When the tetragonal (P42/nmc) phase of ZrO2 with cation-site Sc on 6.25% of cation sites and anion-site F on 3.12% of anion sites (no applied stress, one SQS realization with cell contents Zr30Sc2O62F2) is calculated with HSE06 on r²SCAN+rVV10 geometries (remark: the same calculation in r2SCAN+rVV10 missed its lab check), the ΔE vs. Pca2_1 is 37.5 meV per formula unit. We ran r2SCAN on Sn-doped monoclinic Hf0.5Zr0.5O2 (P21/c) with 6.25% of cation sites doped and uncompensated O vacancies on 3.12% of O sites (no applied stress, one SQS realization with cell contents Hf15Zr15Sn2O62) (remark: not checked against measurements) and found that its ΔE vs. Pca2_1 is -33.1 meV per formula unit.